LDA predicts that perovskite SrTiO3 with 4 Ca for Sr in 8 formula units (one quasi-random cell, (110) film at 0% biaxial strain, space group Pm) (remark: not checked against measurements; for one orientation of the dopants) has a ⟨σ∥⟩ (tension positive) of 0.5 GPa.